## LiMg$_{6}$GaO$_{8}$ (space group P4/mmm)
MS2 results
hole effective mass m$_{h}$* harmonically averaged over directions: 1.413 m_0

## cadmium hafnate (space group C2/m)
DFT-PBE results
hole effective mass m$_{h}$* harmonically averaged over directions: 1.424 m_0

## α-silicon nitride, +0.5% biaxial strain in the (0001) plane
GFN1-xTB (tight binding) results
hole effective mass m$_{h}$* harmonically averaged over directions: 2.410 m_0

## RbKAl$_{2}$H$_{8}$ (space group Cmmm)
rVV10 results
hole effective mass m$_{h}$* harmonically averaged over directions: 0.940 m_0

## InGaAlP3 (space group Imm2)
MS2 results
hole effective mass m$_{h}$* harmonically averaged over directions: 0.269 m_0

## lead diselenite (space group P2$_{1}$/c), -1% uniaxial strain along [010]
DFT-r2SCAN results
hole effective mass m$_{h}$* harmonically averaged over directions: 1.530 m_0
E$_{strain}$: 0.487 meV/atom
stress along the uniaxial loading direction (positive for tension): -0.741 GPa

## Sc2Y2AlN5 (space group R3m)
r2SCAN+rVV10 results
hole effective mass m$_{h}$* harmonically averaged over directions: 0.419 m_0

## α-Bi2SeO5 (space group Aem2), -4.5% biaxial strain in the (100) plane, other dimensions held
rev-vdW-DF2 results
hole effective mass m$_{h}$* harmonically averaged over directions: 1.470 m_0
E$_{strain}$: 32.87 meV/atom
mean in-plane stress (negative in compression): -7.527 GPa

## MgHgI4 (space group P-4m2)
vdW-DF2 results
hole effective mass m$_{h}$* harmonically averaged over directions: 0.937 m_0

## CaPbF$_{4}$ (space group R$\bar{3}$m)
DFT-PBEsol results
hole effective mass m$_{h}$* harmonically averaged over directions: 4.553 m_0
G$_{H}$: 28.52 GPa
VRH Young's modulus: 76.59 GPa
c$_{11}$: 111.2 GPa
c$_{12}$: 63.60 GPa

## sarcopside-type Ni$_{3}$P$_{2}$O$_{8}$ (space group P2$_{1}$/c)
DFT-PBEsol results
remark: doubtful
hole effective mass m$_{h}$* harmonically averaged over directions: 1.879 m_0

## YBiH$_{2}$O$_{4}$ (space group Pm)
DFT-PBEsol results
remark: doubtful
hole effective mass m$_{h}$* harmonically averaged over directions: 1.687 m_0

## TaNbSe$_{2}$S$_{2}$I$_{4}$, isolated sheet
DFT-PBEsol results
remark: doubtful
hole effective mass m$_{h}$* harmonically averaged over directions: 1.488 m_0

## ordered Zr$_{0.25}$Hf$_{0.75}$O$_{2}$ (space group Cmmm)
DFT-PBE results
hole effective mass m$_{h}$* harmonically averaged over directions: 2.081 m_0

## ordered Ge$_{0.1875}$Si$_{0.8125}$ (space group Pm), +1.5% biaxial strain in the (001) plane
DFT-PBE results
hole effective mass m$_{h}$* harmonically averaged over directions: 0.192 m_0
E$_{strain}$: 5.616 meV/atom
mean in-plane stress (negative in compression): 2.820 GPa

## alpha-MgH2 (space group P42/mnm), at 8 GPa
PBE+D4 results
hole effective mass m$_{h}$* harmonically averaged over directions: 0.946 m_0

## BaSrZr$_{2}$O$_{6}$ (space group Fm$\bar{3}$m)
WC results
remark: doubtful
hole effective mass m$_{h}$* harmonically averaged over directions: 1.192 m_0

## rock-salt AgCl (space group Fm-3m), +1% biaxial strain in the (001) plane
PBEsol+D3(BJ) results
hole effective mass m$_{h}$* harmonically averaged over directions: 0.625 m_0
E$_{strain}$: 1.293 meV/atom
mean in-plane stress (negative in compression): 1.001 GPa

## clinopyroxene magnesium metagermanate (space group C2/c)
TPSS results
hole effective mass m$_{h}$* harmonically averaged over directions: 2.117 m_0

## In$_{2}$BN$_{3}$ (space group P6$_{3}$mc)
TASK results
hole effective mass m$_{h}$* harmonically averaged over directions: 0.320 m_0

## In$_{4}$GaAlN$_{6}$ (space group P3m1), +1% uniaxial strain along [11-20]
DFT-PBE results
hole effective mass m$_{h}$* harmonically averaged over directions: 0.172 m_0

## In$_{2}$S$_{2}$Te (space group I4$_{1}$md)
DFT-r2SCAN results
hole effective mass m$_{h}$* harmonically averaged over directions: 2.206 m_0

## MoSSe, isolated sheet, +2% biaxial strain in its plane
DFT-r2SCAN results
hole effective mass m$_{h}$* harmonically averaged over directions: 2.058 m_0
E$_{strain}$: 11.80 meV/atom
avg. in-plane σ$_{2D}$ (tension > 0): 2.975 N/m

## YGaAl$_{2}$N$_{4}$ (space group Pm)
BLYP results
hole effective mass m$_{h}$* harmonically averaged over directions: 2.748 m_0

## ScInSi$_{2}$O$_{7}$ (space group C2), at 12 GPa
optB88-vdW results
hole effective mass m$_{h}$* harmonically averaged over directions: 2.086 m_0

## BST50 (space group Fm$\bar{3}$m), +1% uniaxial strain along [110], other dimensions held
DFT-PBE results
remark: doubtful
hole effective mass m$_{h}$* harmonically averaged over directions: 1.194 m_0

## In$_{2}$GaP$_{3}$ (space group Imm2), +1.5% uniaxial strain along [100]
PBE+SOC results
hole effective mass m$_{h}$* harmonically averaged over directions: 0.176 m_0

## Sn$_{3}$MgO$_{4}$ (space group P4mm)
PBE+D3(BJ) results
remark: doubtful
hole effective mass m$_{h}$* harmonically averaged over directions: 0.522 m_0

## RuTl3 (space group P42/mnm)
DFT-r2SCAN results
remark: doubtful: the gap is so narrow that the bands may be inverted
hole effective mass m$_{h}$* harmonically averaged over directions: 0.155 m_0

## W$_{2}$Mo$_{2}$S$_{7}$Se (space group Cm), +2.4% biaxial strain in the (100) plane
rev-vdW-DF2 results
hole effective mass m$_{h}$* harmonically averaged over directions: 0.598 m_0

## sodium thioantimonite (space group R3c), at 4 GPa
GLLB-SC results
hole effective mass m$_{h}$* harmonically averaged over directions: 0.752 m_0

## Ba3HfTi2O9 (space group Amm2), -1% uniaxial strain along [001]
rSCAN results
remark: doubtful
hole effective mass m$_{h}$* harmonically averaged over directions: 1.361 m_0